DFT results

crystal, symmetry, system, method, remark, result
YbZn2As2, P-3m1, electrons, r²SCAN with spin–orbit coupling, "The undoped crystal's own electrons and holes change the coefficient by 10 μV/K or more up to 10²⁰ per cm³ at 300 K, up to 10²¹ at 600 K and up to 10²¹ at 900 K, and the second set's often at heavier doping and lower temperature too. Those values hang on the overlap, and on giving electrons and holes the same relaxation time. r2SCAN can close a real gap. HSE06 gives these bands a gap of 0.55 eV", Seebeck coefficient at 300 K (doping 1e+18 per cm³) -50 μV/K; Seebeck coefficient at 300 K (doping 1e+19 per cm³) -50 μV/K; Seebeck coefficient at 300 K (doping 1e+20 per cm³) -49 μV/K; Seebeck coefficient at 300 K (doping 1e+21 per cm³) -36 μV/K
MnGaCr4S8, F-43m, at 300 K, DFT-r2SCAN, -, median free path (heat carriers) 110 nm; median speed (heat carriers) 3.1 km/s; median lifetime (heat carriers) 27 ps